DFT results

compound; case; functional; remark; initial-state O 1s core-level binding energy shift relative to the O average in the defect-free film [eV]; change in the atom's initial-state O 1s binding energy on introducing the defect [eV]
reduced-density amorphous InGaZnO₄ (ρ = 5.53 g cm⁻³); "O atom (bonded to 3 In and 1 Ga; 3.67 Å from the defect) at an O vacancy holding one H (charge +1; as H on metal; the missing O was bonded to 3 In and 1 Ga; nearest metals Ga at 1.9 Å, In at 2.5 Å, In at 2.5 Å, In at 2.6 Å and Ga at 3.3 Å)"; r2SCAN meta-GGA; "not checked against measurements; a learned potential made the glass; without the cell's charged background, about 0.2 eV higher per unit of positive charge; with the core hole its sign may differ"; 0.01; 0.10